First-principles data

| Compound | System | Theory | Remark | Result |
|---|---|---|---|---|
| bare Si(111), with adatoms and rest atoms (2×2) | Cl atom (bonded to Si of the surface) of reacted HfCl4 (split into Cl3Hf (on Si) and Cl (on Si)), adsorbate coverage of 0.65 per nm² | r²SCAN+rVV10 | the real surface's full reconstruction is left out; other products may be lower | adsorbate–surface Cl–Si bond length 2.09 angstrom; height h above the top non-H atom of the adsorbate-free slab 0.9 angstrom |
| clean surface of InGaZnO₄ in the amorphous phase | Cl atom (in Cl3Si; bonded to Si, and to Zn of the surface) of reacted SiCl4 (split into Cl3Si (on O and Zn) and Cl (on Ga)), adsorbate coverage of 0.86 per nm² | r²SCAN+rVV10 | one small patch, and a learned potential made the glass; other products may be lower | internuclear distance of the chlorine-silicon bond 2.15 angstrom; adsorbate–surface Cl–Zn bond length 2.44 angstrom; height h above the top non-H atom of the adsorbate-free slab 0.6 angstrom |
| clean Cu(111) surface | Cl atom (bonded to Si; one of 2 alike) of intact adsorbed SiCl2, adsorbate coverage of 1.14 per nm² | r²SCAN+rVV10 | at best metastable, as a reacted form is lower | internuclear distance of the chlorine-silicon bond 2.08 angstrom; height h above the top non-H atom of the adsorbate-free slab 3.2 angstrom |
| clean Rh(111) surface | Cl atom (bonded to Si, and to Rh of the surface) of intact adsorbed SiMe3Cl, adsorbate coverage of 1.01 per nm² | r²SCAN+rVV10 | at best metastable, as a reacted form is lower | internuclear distance of the chlorine-silicon bond 2.14 angstrom; adsorbate–surface Cl–Rh bond length 2.49 angstrom; height h above the top non-H atom of the adsorbate-free slab 2.6 angstrom |